{"formula": "RhSb/CdSe(000-1) Schottky junction", "xc": "DFT-r2SCAN", "interface energy E_int [J m⁻²]": 0.82}
{"formula": "YSi(010) (Cmcm) deposited on Bi2Se3O10(110) (C2/c)", "xc": "r²SCAN+rVV10", "remark": "this method failed a lab check: work of separation", "interfacial work of separation [J m⁻²]": 2.18}
{"formula": "BL CuF(OH)", "xc": "r²SCAN+rVV10", "work of adhesion [J m⁻²]": 0.961, "shear stiffness per unit area [GPa/nm]": 21.9, "vdW gap between facing atomic planes [Å]": 1.012}
{"formula": "RuAl(110) deposited on ScN(001)", "xc": "r²SCAN+rVV10", "interfacial separation [Å]": 2.32}
{"formula": "SrCuAs(10-10) (P63/mmc)/GeTe(100) (Fm-3m)", "xc": "r²SCAN+rVV10 with HSE06 band edges", "valence band offset E_v(SrCuAs) − E_v(GeTe) [eV]": 0.50, "conduction band offset E_c(SrCuAs) − E_c(GeTe) [eV]": 0.75}
{"formula": "Si(100) with an epitaxial BaSrO (Ba fraction 0.75) overlayer, with 4 added O atoms", "xc": "r²SCAN with dielectric-dependent hybrid r²SCAN band edges", "remark": "this method failed its lab check", "valence band offset (barrier for holes from Si into Ba0.75Sr0.25O) [eV]": 1.50, "IPE barrier Φ_e [eV]": 3.00}
{"formula": "V3S(110) (I-42m) deposited on Ir(111) (Fm-3m)", "xc": "r²SCAN+rVV10", "interfacial work of separation [J m⁻²]": 4.66, "minimum atom–atom distance between film and substrate [Å]": 2.48, "Φ(V3S) − Φ(Ir) [eV]": -2.12}
{"formula": "Lu5Si3/4H-SiC(000-1) Schottky junction", "xc": "DFT-r2SCAN", "interface energy E_int [J m⁻²]": 1.77}
{"formula": "β-(Al0.25Ga0.75)2O3/β-Al1.5In0.25Ga0.25O3 heterojunction, coherently strained to (−201)-oriented β-Al1.5In0.25Ga0.25O3", "xc": "a dielectric-dependent hybrid+SOC", "conduction band offset E_c(β-Al1.5In0.25Ga0.25O3) − E_c(β-(Al0.25Ga0.75)2O3) [eV]": 0.662, "computed energy gap of β-(Al0.25Ga0.75)2O3 [eV]": 5.599, "computed energy gap of β-Al1.5In0.25Ga0.25O3 [eV]": 6.357}
{"formula": "Pnma Nb2C(100) on P63/mmc Co(10-11)", "xc": "r²SCAN+rVV10", "interfacial work of separation [J m⁻²]": 3.94, "minimum atom–atom distance between film and substrate [Å]": 2.00, "Φ(Nb2C) − Φ(Co) [eV]": -1.34}
{"formula": "S_Si at the TiSi(010)/Si(110) interface", "case": "1.59 × 10¹⁴ atoms per square centimeter", "xc": "DFT-r2SCAN", "remark": "an idealized interface; this method failed its lab check", "dopant-induced shift of the electron Schottky barrier [eV]": -0.05}
{"formula": "W(110) deposited on SnO2(100)", "xc": "r²SCAN+rVV10 with HSE06 band edges", "remark": "the interface didn't stay intact", "electron injection barrier [eV]": -0.73}
{"formula": "HfSeS on ZrSSe", "xc": "r²SCAN+rVV10 with HSE06 band edges", "conduction band offset E_c(HfSeS) − E_c(ZrSSe) [eV]": 0.216}
{"formula": "Fm-3m ZrB12(111) on Pnnm RuP2(010)", "xc": "r²SCAN+rVV10", "remark": "this method failed a lab check: work of separation", "interfacial work of separation [J m⁻²]": 3.11}
{"formula": "Pm-3m SrTiO3(100) on Fd-3m Ge(100)", "xc": "r²SCAN+rVV10", "remark": "this method missed its lab check", "valence band offset E_v(SrTiO3) − E_v(Ge) [eV]": -2.44, "conduction band offset E_c(SrTiO3) − E_c(Ge) [eV]": -0.55}
{"formula": "H as an interstitial at the interface of C49-TiSi2(021) on Si(110)", "case": "1.19×10¹⁴ per cm²", "xc": "DFT-r2SCAN", "remark": "an idealized interface; this method failed its lab check", "dopant-induced shift of the electron Schottky barrier [eV]": -0.10}
{"formula": "Ca(OH)2(0001) (P-3m1) deposited on ML MoS2", "xc": "r²SCAN+rVV10", "remark": "an idealized interface; this method failed its lab check", "inverse interfacial capacitance density in the optical limit [m²/F]": 9.5, "EOT increase with ions held fixed [Å]": 3.3}
{"formula": "Zr3O(10-11) (R-3c) on a Cu3TaS4(100) (P-43m) substrate", "xc": "r²SCAN+rVV10 with HSE06 band edges", "remark": "this method failed a lab check: a barrier's change between two metals on one substrate", "electron injection barrier [eV]": 1.00, "hole injection barrier [eV]": 1.84}
{"formula": "crystalline Ti3TaN4 gate electrode on Al2O3", "xc": "r²SCAN with HSE06 band edges", "remark": "a learned potential made the glass; doubtful", "hole injection barrier [eV]": 4.939}
{"formula": "GeSn (Sn fraction 0.0625)/In0.375Al0.625P0.8125Sb0.1875 heterojunction, coherently strained to (110)-oriented GaAs", "xc": "HSE06+SOC", "valence band offset E_v(Ge0.9375Sn0.0625) − E_v(In0.375Al0.625P0.8125Sb0.1875) [eV]": 0.943, "computed energy gap of Ge0.9375Sn0.0625 [eV]": 0.483, "computed energy gap of In0.375Al0.625P0.8125Sb0.1875 [eV]": 1.529}
{"formula": "WS2/Sb2Te3 heterobilayer", "xc": "HSE06 with r²SCAN's spin-orbit shift", "computed energy gap of Sb2Te3 [eV]": 0.718, "computed energy gap of WS2 [eV]": 2.044}
{"formula": "Cmcm FeAl6(111) on I41/amd TaBO4(110)", "xc": "r²SCAN+rVV10", "minimum atom–atom distance between film and substrate [Å]": 1.78, "interface dipole Δ [eV]": -0.83}
{"formula": "ZnSiN2(010) (Pna21)/InNbO4(010) (P2/c)", "xc": "r²SCAN+rVV10 with HSE06 band edges", "valence band offset E_v(ZnSiN2) − E_v(InNbO4) [eV]": 0.96, "conduction band offset E_c(ZnSiN2) − E_c(InNbO4) [eV]": 0.97}
{"formula": "GaN/AlGaN (Al fraction 0.5) heterojunction, coherently strained to (0001)-oriented GaN", "xc": "HSE06+SOC", "remark": "this method failed a lab check: barrier for holes", "valence band offset E_v(GaN) − E_v(Al0.5Ga0.5N) [eV]": 0.340}
{"formula": "Cu2CdSiS4(010) (Pmn21) deposited on Cu2MgSiS4(010) (Pmn21)", "xc": "r²SCAN+rVV10", "interfacial work of separation [J m⁻²]": 0.80, "minimum atom–atom distance between film and substrate [Å]": 2.30, "interface dipole Δ [eV]": -0.02}
{"formula": "MgB7(001) (Imma) deposited on SnSb2Te4(0001) (R-3m)", "xc": "r²SCAN+rVV10", "interfacial work of separation [J m⁻²]": 1.76, "minimum atom–atom distance between film and substrate [Å]": 2.24, "interface dipole Δ [eV]": -0.40}
{"formula": "Mg2Ge(111) (Fm-3m) deposited on BaTiO3(210) (P4mm)", "xc": "r²SCAN+rVV10", "interfacial work of separation [J m⁻²]": 1.24, "minimum atom–atom distance between film and substrate [Å]": 2.00, "interface dipole Δ [eV]": 0.30}
{"formula": "Pd3Sn(110) (Pm-3m) deposited on CdS(110) (F-43m)", "xc": "r²SCAN+rVV10", "minimum atom–atom distance between film and substrate [Å]": 2.36, "interface dipole Δ [eV]": -0.36}
{"formula": "AgZn/6H-SiC(000-1) Schottky junction", "xc": "r²SCAN with HSE06 band edges", "remark": "this method failed its lab check", "electron injection barrier [eV]": 2.43, "hole injection barrier [eV]": 0.48}
{"formula": "Hf3Ir gate electrode on SiO2", "xc": "r²SCAN with HSE06 band edges", "remark": "a learned potential made the glass; doubtful", "hole injection barrier [eV]": 5.597}
{"formula": "VN/O-terminated diamond(100) Schottky junction", "xc": "r²SCAN with HSE06 band edges", "remark": "this method failed its lab check", "electron injection barrier [eV]": 3.32, "hole injection barrier [eV]": 1.97}
{"formula": "Mg2PN3(100) (Cmc21) deposited on Na3P(0001) (P63/mmc)", "xc": "r²SCAN+rVV10", "interfacial work of separation [J m⁻²]": 0.77, "minimum atom–atom distance between film and substrate [Å]": 2.21, "interface dipole Δ [eV]": 0.64}